Calculated properties

Crystal & Space group & Case & Method & Remark & Result \\
\hline
monoclinic GeSi$_{2}$N$_{4}$ & No. 11 & (010) surface plane, film 7.4 angstroms in thickness & PBE & - & electron affinity (EA) 4.71 eV \\
Co2NiRuSi8 & P4/mmm & - & PBE & - & V/N 13.5 A^3/atom \\
trigonal CdMgS$_{2}$ & No. 156 & (11$\bar{2}$0) surface plane, film 8.2 angstroms in thickness & HSE06 & - & electron affinity (EA) 3.51 eV \\
InGa5N6 & P3m1 & C substituting for N (site 2 of 6), 16.7% C & LDA & - & a-axis length 3.204 Å; unit-cell parameter c 16.05 Å; avg. dopant–NN distance (4 neighbors) 1.992 Å; relative change in volume per atom 1.419 % \\
rhombohedral GaTlSeTe & No. 160 & 2D sheet, 4-layer stack & PBE+D3(BJ) & - & mean NN distance 2.674 Å; thickness t measured between outermost atomic centres 29.80 Å; mean interlayer distance 8.185 Å \\
TiTaNbC3 & I4mm & neutral Ti vacancy, 30-atom cell & PBE & - & average DOS within approximately ±0.4 eV of the Fermi level 0.283 states/eV per atom \\
monoclinic Al$_{3}$Cu$_{2}$Ag & No. 5 & - & PBEsol & - & V/N 14.2 A^3/atom \\
CoFe & C2/m & Ni substituting for Co (8-fold site), 25% Ni & PBE & - & average DOS within approximately ±0.4 eV of the Fermi level 0.918 states/eV per atom; spin polarization around the Fermi energy -60.25 %; net spin magnetisation per cell 16.51 μ_B; maximum local spin moment 2.702 μ_B \\
rock-salt InP & Fm-3m & Si substituting for P, 1 in 16 & PBEsol & - & energy of substitution 0.97 eV \\
monoclinic CoRuSi$_{2}$ & No. 4 & - & PBE & - & magnetic moment 0.22 μ_B/atom \\
orthorhombic VWNb$_{2}$O$_{8}$ & No. 35 & (010) surface plane, film 6.8 angstroms in thickness & PBEsol & not the ground state; doubtful & surface energy γ 0.98 J/m^2 \\
NiPdGe$_{2}$ & - & (100) surface slab, approximately 9 Å thick, indexed in the ordered unit cell, with Pt on the outermost Ni sites & PBEsol & - & average DOS within approximately ±0.2 eV of the Fermi level 0.451 states/eV per atom \\
FePI & Pmn21 & Se substituting for P, 1 in 8 & optB86b-vdW & doubtful: the moment doesn't fit the electron count, so bands are partly filled on this k-mesh & net spin magnetisation per cell 0.851 μ_B; maximum local spin moment 0.203 μ_B \\
Ti6GaAl5 & C2/m & (001) surface, 11.8 Å film & PET-MAD-S 1.6 (machine-learned potential) & - & surface energy γ 1.91 J/m^2 \\
rhombohedral Y$_{2}$CO & No. 166 & (10$\bar{1}$0) surface plane, film 5.0 angstroms in thickness & PBE & - & average DOS within approximately ±0.2 eV of the Fermi level 0.359 states/eV per atom \\
monoclinic Zn$_{4}$Cd$_{2}$S$_{3}$Te$_{3}$ & No. 8 & iodine replacing tellurium (site 2 of 3), 1 of 9 replaced & PET-OMAD-S (machine-learned potential) & - & energy of substitution 0.05 eV \\
HfTiN & Cmmm & - & LDA & - & average DOS within approximately ±0.2 eV of the Fermi level 0.459 states/eV per atom \\
Pb4C3Ge & P3m1 & (11-20) surface, 7.9 Å film & PET-MAD-S 1.6 (machine-learned potential) & - & surface energy γ 0.74 J/m^2 \\
orthorhombic TiGeO$_{4}$ & No. 65 & (010) surface plane, film 12.9 angstroms in thickness & WC & - & electron affinity (EA) 6.43 eV \\
L12 Pt$_{3}$Sc & - & (111) surface plane, film 4.6 angstroms in thickness & PBE & - & workfunction 4.75 eV \\
orthorhombic ZnMg$_{2}$O$_{3}$ & No. 71 & (001) surface plane, film 18.1 angstroms in thickness & SevenNet-0 (machine-learned potential) & - & surface energy γ 1.97 J/m^2 \\
monoclinic TiZrHf$_{6}$C$_{2}$N$_{6}$ & No. 6 & neutral carbon-on-nitrogen antisite defect (site 1 of 6), vs. pure elements, 32 atoms/cell & PBEsol & doubtful: it includes the strain energy of another functional's geometry & defect formation enthalpy ΔH$_{f}$ 1.97 eV \\
TaMo3N4 & P-6m2 & Nb substituting for Ta, 1 in 4 & PBEsol & - & a-axis length 2.859 Å; unit-cell parameter c 11.34 Å; avg. dopant–NN distance (6 neighbors) 2.181 Å; relative change in volume per atom -0.004 % \\
Ba2AlTaO6 & P4/mmm & neutral Ta vacancy, 40-atom cell, from the pure elements & r2SCAN & - & defect formation enthalpy ΔH$_{f}$ 16.21 eV \\